Simulation summary

mercuric sulfide [P3$_{1}$21, trigonal] by TPSS -> calculated band gap 0.00 eV [measured: band gap 2.1 eV (red HgS)]